DFT results

WC predicts that rhombohedral RbLaSTe (R3m) has a calculated band gap of 1.59 eV.

evGW0@PBEsol predicts that rhombohedral TiAsPS<sub>6</sub> (R3) has a calculated band gap of 2.91 eV.